Simulation summary

## strontium thiogallate in Cccm
r2SCAN meta-GGA results
bulk modulus: 39 GPa

## Ti7Ge3O20 in Cmmm
HSE06 hybrid DFT results
calculated least direct gap: 3.04 eV
calculated band gap with spin-orbit coupling: 3.04 eV

## NaBaSbSe3 in P21/c
r²SCANh results
formation energy: -1.34 eV/atom

## CaY2O4 in Fd-3m
PBE0, of the electrons alone, at long wavelengths results
birefringence: 0.000
refractive index: 1.811

## wurtzite beryllium oxide in P63mc
r²SCAN0 results
net magnetic moment: 0.00 μB/atom

## tantalum monoboride in Cmcm
r²SCAN, for the best-conducting or the mean polarisation results
remark: above a zero of ε1 at 2.73 eV that is too damped to count
energy of the lowest plasmon for the best-conducting or the mean polarisation: 23.40 eV

## strontium zinc oxide in Pnma
r2SCAN meta-GGA results
lattice thermal conductivity along a at 300 K by the Boltzmann equation in r2SCAN: 5.28 W/(m K)
lattice thermal conductivity along b at 300 K by the Boltzmann equation in r2SCAN: 6.50 W/(m K)
lattice thermal conductivity along c at 300 K by the Boltzmann equation in r2SCAN: 3.90 W/(m K)
free path beyond which half of the heat is carried at 300 K by the Boltzmann equation in r2SCAN: 24.6 nm
mean lattice thermal conductivity with one isotope of each element at 300 K by the Boltzmann equation in r2SCAN: 5.28 W/(m K)
share of the heat-carrying phonons' scattering that is by four-phonon collisions at 300 K by the Boltzmann equation in r2SCAN: 5.6 %

## stannite-type CuZn2InSe4
HSE06 hybrid DFT results
volume: 24.0 Å³/atom